Simulation summary

formula & symmetry & case & theory & remark & ⁸⁹Y HFC principal value (smallest in magnitude) [MHz] & intermediate-magnitude principal component of A(⁸⁹Y) [MHz] & largest-magnitude principal value of the ⁸⁹Y hyperfine tensor [MHz] \\
\hline
cubic Y2O3 & Ia-3 & Ge on Y's site next to a vacancy of O, charge -2, spin 1/2, on the Y site with 6 O at a mean 2.28 Å, about C1 symmetry, nucleus: Y with 5 O at 2.23 to 2.29 Å, 3.24 Å from the atom with the most spin & HSE06 & the isotropic part lacks core polarization & -7.81 & -7.83 & -12.5 \\